LiNbO3-type lithium tantalate, substitutional arsenic impurity at the tantalum site (AsTa)
functional: r²SCAN
remark: this charge state isn't settled
distance from the As atom to its nearest neighbour, O (charge +2): 1.81 Å
displacement of the As atom from the lattice site (charge +2): 0.26 Å

zirconium monosilicide (ZrSi) in Cmcm, No. 63, 0.2 at.% excess Zr
functional: RPBE + dilute-defect thermodynamics
remark: the same calculation in r2SCAN missed its lab check on diffusion in compounds; a lower path may exist
effective activation energy at 300 °C of diffusion by the Si vacancy, formation plus migration (along b): 5.05 eV
effective activation energy at 300 °C of diffusion by the Zr vacancy, formation plus migration (along b): 8.40 eV
effective activation energy at 300 °C of diffusion by the Si antisite-vacancy pair, formation plus migration (along b): 13.31 eV
effective activation energy at 300 °C of diffusion by the Zr antisite-vacancy pair, formation plus migration (along b): 4.14 eV
effective activation energy at 300 °C of diffusion by the divacancy, formation plus migration (along b): 6.35 eV
effective activation energy at 300 °C of diffusion by the Si interstitial, formation plus migration (along b): 8.65 eV

CH$_3$CH(CH$_3$)NCH$_2$/NiSi(010) (Ni/Si-terminated, axis convention b < a < c)
functional: detailed balance with unit sticking on RPBE//rev-vdW-DF2
remark: the same calculation in rev-vdW-DF2 missed its lab check on binding energies
log10 of the desorption rate constant in s⁻¹ (200 °C): 4.8
log10 of the desorption rate constant in s⁻¹ (300 °C): 7.1
log10 of the desorption rate constant in s⁻¹ (400 °C): 8.7

Al adatom on Al-terminated Cmmm Al2Ti(001), ideal cut, lowest-energy termination, with the a axis shorter than b
functional: GGA-PBEsol
remark: not checked against measurements; this ideal face wouldn't be stable in equilibrium
effective formation energy (against the bulk, stoichiometric crystal at 300 °C): 0.10 eV

Pt(cyclo[CH2CH2CHCHCH2CHCHCH])(CH3)2 adsorbed on Si-terminated PtSi(011) (axes b < a < c)
functional: rev-vdW-DF2
remark: this method missed its lab check
formation energy (against Pt(s), CH4(g) and H2(g)): 8.09 eV

interstitial nitrogen impurity just beneath the (110) face of molybdenum, the most weakly bound atom of an adsorbed layer of 5.3 N atoms/nm² (3 per cell), with the others left on the surface, most stable site 2.15 to 4.3 Å deep
functional: rev-vdW-DF2
vibrational frequency of N in the fixed host (lowest of three modes): 410 cm⁻¹
vibrational frequency of N in the fixed host (middle of three modes): 454 cm⁻¹
vibrational frequency of N in the fixed host (highest of three modes): 759 cm⁻¹

the gas-phase dissociation CF3CH2OCF2CHF2⁻ (in loosely held pieces) → CHF2CF2OCHCF3 + H⁻, parent molecule: 1,1,2,2-tetrafluoroethyl 2,2,2-trifluoroethyl ether
functional: ωB97M-V//ωB97X-D3(BJ)
remark: not checked against measurements
dissociation energy at 0 K: 4.28 eV

dissociation of adsorbed HCHO into adsorbed CH$_2$ and O on Ru(10-11)
functional: RPBE//rev-vdW-DF2
remark: not checked against measurements
reaction energy (each species adsorbed separately): -0.94 eV

adsorbed XeF$_2$ on unpassivated Ge(100) with a p(2×2) buckled-dimer reconstruction, coverage 0.78 per nm², reacted: split into Xe (unbound) and 2 × F (on Ge), 2 Xe-F bonds opened
functional: r2SCAN+rVV10
nonlocal dispersion term of the adsorption energy: -0.17 eV

the aqueous equilibrium [Ga(H2O)6]³⁺ + C3H3N2⁻ ⇌ [Ga(C3H4N2)(OH)(H2O)4]²⁺ + H2O, ligand, in any protonation state: imidazole
functional: ωB97M-V/SMD//B3LYP-D4 with 12 explicit outer waters
remark: this method missed its lab check; the method's mean absolute error on like measurements is 1.8 log units
log10 of the binding constant at 25 °C: 18.0
standard Gibbs energy of reaction at 25 °C: -103.0 kJ/mol

Si–N bond cleavage in Si(NH$_2$)$_3$-NHBH$_2$ (a cluster model of SiBN) by OH⁻ in aqueous solution, 3 further explicit waters, etchant at 1 mol/L, associative path
functional: r2SCAN-D4/SMD//B3LYP-D4
remark: this method missed its lab check; the change with temperature is unreliable; ωB97M-V's Si-N barriers are far below those from measured etch rates
log10 of the Eyring rate per bond in s⁻¹ (80 °C, 1 mol/L of etchant): 1.9

gas-phase reaction Co(C2Me2)(CO)2(NO) → Co(C2Me2)(CO)(NO) + CO, C2Me2: 2-butyne
functional: PBE0-D3(BJ)
Co-C distance to the leaving ligand in the reactant: 1.782 Å
total Wiberg-Mayer bond order to the leaving ligand: 0.74
relaxed force constant of the bond that breaks: 245 N/m
Bader charge on the leaving ligand in the reactant: -0.18 e
electronic dissociation energy to unrelaxed fragments: 174 kJ/mol

Pb interstitial in carbon-doped oxide (SiCOH) with CH3:Si = 2:3, charge 0, mean over cells' lowest sites
functional: r²SCAN
remark: the glass is a bond-switching model
Bader charge of Pb: 0.87 e
net spin moment: 0 μB

Ce-doped t-HfO$_2$ (P42/nmc, 6.25% Ce on cation sites), clamped to the polar phase's (111) plane at -2% biaxial strain, in its own lowest orientation, one quasi-random Hf30Ce2O64 cell
functional: r2SCAN+rVV10
remark: this method missed its lab check; the tetragonal cell is distorted, and is tetragonal only on average
energy relative to the polar Pca21 film: 27.7 meV per formula unit

polar orthorhombic (Pca21) ZrO2 with Gd on 12.5% of the cation sites and Nb on 12.5% of the cation sites, stress-free, one quasi-random Zr24Gd4Nb4O64 cell, uniform polarization reversal with oxygen crossing the cation planes, through Pbcm
functional: HSE06 on r2SCAN+rVV10 geometries
remark: 4f levels left out
calculated band gap (at the transition state): 4.55 eV

a-InGaZnO$_4$ at a low density of 5.53 g/cm³, Ga atom (bonded to 4 O; 3.51 Å from the defect) at an O vacancy holding one H (charge -1; as H on metal; the missing O was bonded to 1 Ga and 2 Zn; nearest metals Ga at 1.8 Å, Zn at 2.1 Å, Zn at 2.6 Å, In at 2.9 Å and Ga at 3.1 Å)
functional: r²SCAN
remark: not checked against measurements; a learned potential made the glass; the structure isn't a minimum in HSE06; it may ionize in a larger cell; metals trap two of the electrons, and in HSE06 such forms are almost never as stable as charge +1; includes a lasting rearrangement of the glass; without the cell's charged background, about 0.2 eV higher per unit of positive charge; with the core hole its sign may differ
initial-state Ga 1s binding-energy shift (relative to its element's mean in the defect-free film): 0.19 eV
initial-state Ga 1s binding-energy shift (relative to the same atom without the defect): -0.03 eV